We ran r2SCAN+rVV10 on the (010) 180° DW in polar Pca21-phase ZrO2 (under -1% biaxial strain in the plane perpendicular to the polar axis, tetragonal pattern retained, polar layers displaced by ½ unit cell) (remark: not checked against measurements) and found that its DW energy is 297.4 mJ/m², its barrier for the whole wall to move one step, with oxygen staying in its cation tetrahedron is 39.2 mJ/m², its critical field for rigid domain-wall motion at 0 K with oxygen remaining in its cation tetrahedron is 2.5 MV/cm, its cross-wall polarization change (O staying in its cation tetrahedron) is 114.3 μC/cm2 and its expansion perpendicular to the domain wall is 8 pm. When the 180° domain wall on (100) in polar orthorhombic (Pca21) HfO2 (with the tetragonal pattern reversed and the polar layers in register, at -3% biaxial strain across the polar axis) is calculated with HSE06 on r2SCAN+rVV10 geometries (remark: not checked against measurements), the DW energy is 162 mJ/m² and the DW motion barrier, whole wall one step, O crossing the cation plane is 51.0 mJ/m².